DFT results

crystal	system	theory	remark	result
clean W(110) surface	reaction Ru(EtCp)2 → C14H17Ru* + H* (by C-H scission; Ru(EtCp)2 = bis(ethylcyclopentadienyl)ruthenium) at a full inhibitor layer of ethanol (bound by EtOH → C2H5O* + ½ H2; 6.7 per nm²), less one molecule per cell,, surface cell area 1.48 nm², p = 10 Pa	transition-state theory on r2SCAN+rVV10	not checked against measurements; assumes that the H is carried off; the reference layer relaxed to a lower form; with estimated vibrations	log10 of the site-normalized net reaction rate in s⁻¹ at 150 °C, with competing channels neglected -9.4; log10 of the site-normalized net reaction rate in s⁻¹ at 250 °C, with competing channels neglected -7.9; log10 of the site-normalized net reaction rate in s⁻¹ at 350 °C, with competing channels neglected -6.9
a-SiO2 with an OH site density of 4.1 sites/nm²	reaction O-H* + HfI4 → O-HfI3* + HI at a full inhibitor layer of bis(dimethylamino)dimethylsilane (bound by SiMe2(NMe2)2 + H* → SiC4H12N* + C2H7N; 2.1 per nm²), less one molecule per cell,, surface cell area 1.45 nm², p = 10 Pa	transition-state theory on r2SCAN+rVV10	not checked against measurements; an unconfirmed saddle; one patch of a glass that a learned potential made; the reference layer relaxed to a lower form; the separated products may be too high; the slab has a lower form; with estimated vibrations	log10 of the site-normalized net reaction rate in s⁻¹ at 150 °C, with competing channels neglected 1.9; log10 of the site-normalized net reaction rate in s⁻¹ at 250 °C, with competing channels neglected 1.2; log10 of the site-normalized net reaction rate in s⁻¹ at 350 °C, with competing channels neglected 0.8
a-Al2O3 with an OH site density of 7.2 sites/nm²	reaction O-H* + MoCp2H2 → O-MoH2(C5H5)* + CpH (MoCp2H2 = bis(cyclopentadienyl)dihydridomolybdenum) at a full inhibitor layer of acetylacetone (enol) (bound by Hacac + OH* → C5H7O2* + H2O; 3.6 per nm²), less one molecule per cell,, surface cell area 1.11 nm², p = 10 Pa	transition-state theory on HSE06-D3(BJ)//r2SCAN+rVV10	not checked against measurements; an unconfirmed saddle; one patch of a glass that a learned potential made; the separated products may be too high; the slab has a lower form; with estimated vibrations	log10 of the site-normalized net reaction rate in s⁻¹ at 150 °C, with competing channels neglected -27.4; log10 of the site-normalized net reaction rate in s⁻¹ at 250 °C, with competing channels neglected -22.3; log10 of the site-normalized net reaction rate in s⁻¹ at 350 °C, with competing channels neglected -18.7
bare Cu(111)	reaction HfCp(NMe2)3 → C11H22HfN3* + H* (by C-H scission; HfCp(NMe2)3 = (cyclopentadienyl)tris(dimethylamido)hafnium) at a full inhibitor layer of pivalic acid (bound by tBuCOOH → C5H9O2* + ½ H2; 3.4 per nm²), less one molecule per cell,, 1.48 nm² cell, gas at 10 Pa	transition-state theory on r2SCAN+rVV10	not checked against measurements; an unconfirmed saddle; assumes that the H is carried off; the inhibitors move aside, over an unknown barrier; with estimated vibrations	log10 of the site-normalized net reaction rate in s⁻¹ at 150 °C, with competing channels neglected -3.3; log10 of the site-normalized net reaction rate in s⁻¹ at 250 °C, with competing channels neglected -3.1; log10 of the site-normalized net reaction rate in s⁻¹ at 350 °C, with competing channels neglected -3.0
β-Si3N4(0001) with 6.0 OH/nm² and 6.0 NH/nm²	reaction O-H* + MoCl5 → O-MoCl4* + HCl at a full inhibitor layer of (dimethylamino)trimethylsilane (bound by SiMe3(NMe2) + H* → SiC3H9* + C2H7N; 2.0 per nm²), surface cell area 1.50 nm², p = 10 Pa	transition-state theory on HSE06-D3(BJ)//r2SCAN+rVV10	not checked against measurements; from a constrained structure, not a true saddle; the slab has a lower form; with estimated vibrations	log10 of the site-normalized net reaction rate in s⁻¹ at 250 °C, with competing channels neglected -13.4; log10 of the site-normalized net reaction rate in s⁻¹ at 400 °C, with competing channels neglected -10.6; log10 of the site-normalized net reaction rate in s⁻¹ at 550 °C, with competing channels neglected -8.7
clean Ru(0001) surface	reaction HfCp(NMe2)3 → C11H22HfN3* + H* (by C-H scission; HfCp(NMe2)3 = (cyclopentadienyl)tris(dimethylamido)hafnium) at a full inhibitor layer of pyridine (bound by pyridine → pyridine*; 2.5 per nm²), less one molecule per cell,, surface cell area 1.57 nm², p = 10 Pa	transition-state theory on optB88-vdW//r2SCAN+rVV10	not checked against measurements; assumes that the H is carried off; with estimated vibrations	log10 of the site-normalized net reaction rate in s⁻¹ at 150 °C, with competing channels neglected 4.1; log10 of the site-normalized net reaction rate in s⁻¹ at 250 °C, with competing channels neglected 4.0; log10 of the site-normalized net reaction rate in s⁻¹ at 350 °C, with competing channels neglected 3.0
bare Mo(110)	reaction [CH3O3S]* + Mo(CO)6 → [CH3O3S]Mo(CO)5* + CO at a full inhibitor layer of methanesulfonic acid (bound by MeSO3H → CH3SO3* + ½ H2; 5.9 per nm²), 1.54 nm² cell, gas at 10 Pa	transition-state theory on optB88-vdW//r2SCAN+rVV10	not checked against measurements; with estimated vibrations	log10 of the site-normalized net reaction rate in s⁻¹ at 150 °C, with competing channels neglected -12.2; log10 of the site-normalized net reaction rate in s⁻¹ at 250 °C, with competing channels neglected -10.5; log10 of the site-normalized net reaction rate in s⁻¹ at 350 °C, with competing channels neglected -9.4
amorphous HfO2 with 6.7 OH per nm²	reaction CF3C2H4SH → C3H4F3S* + H* (by S-H scission), 1.19 nm² cell, gas at 10 Pa	transition-state theory on HSE06-D3(BJ)//r2SCAN+rVV10	r2SCAN+rVV10 missed its lab check on sticking probabilities; one patch of a glass that a learned potential made; the product can fall back, so it assumes a further step that takes 1 s; the product is barely a minimum; with estimated vibrations	log10 of the site-normalized net reaction rate in s⁻¹ at 150 °C, with competing channels neglected -1.7; log10 of the site-normalized net reaction rate in s⁻¹ at 250 °C, with competing channels neglected -4.1; log10 of the site-normalized net reaction rate in s⁻¹ at 350 °C, with competing channels neglected -5.7; log10 of the site-normalized net reaction rate in s⁻¹ at 450 °C, with competing channels neglected -6.8
bare TiN(100)	reaction Mo(PhEt)2 → C16H19Mo* + H* (by C-H scission, on the surface's metal atoms; Mo(PhEt)2 = bis(ethylbenzene)molybdenum) at a full inhibitor layer of ethanol (bound by EtOH → C2H5O* + ½ H2; 6.7 per nm²), 1.78 nm² cell, gas at 10 Pa	transition-state theory on rev-vdW-DF2//r2SCAN+rVV10	not checked against measurements; assumes that the H is carried off; its electronic state is in doubt; no saddle was found; other bonds change too; the products lie above the transition state; with estimated vibrations	log10 of the site-normalized net reaction rate in s⁻¹ at 150 °C, with competing channels neglected -25.3; log10 of the site-normalized net reaction rate in s⁻¹ at 250 °C, with competing channels neglected -20.7; log10 of the site-normalized net reaction rate in s⁻¹ at 350 °C, with competing channels neglected -17.5
chlorine-passivated Si0.5Ge0.5(100)-(2×1) surface with a single Cl on every dimer atom	reaction AsH3 → AsH2* + H*, surface cell area 1.22 nm², p = 10 Pa	transition-state theory on HSE06-D3(BJ)//r2SCAN+rVV10	r2SCAN+rVV10 missed its lab check on sticking probabilities; one random arrangement of the alloy; the product can fall back, so it assumes a further step that takes 1 s; with estimated vibrations	log10 of the site-normalized net reaction rate in s⁻¹ at 150 °C, with competing channels neglected -15.2; log10 of the site-normalized net reaction rate in s⁻¹ at 250 °C, with competing channels neglected -13.8; log10 of the site-normalized net reaction rate in s⁻¹ at 350 °C, with competing channels neglected -13.6; log10 of the site-normalized net reaction rate in s⁻¹ at 450 °C, with competing channels neglected -13.5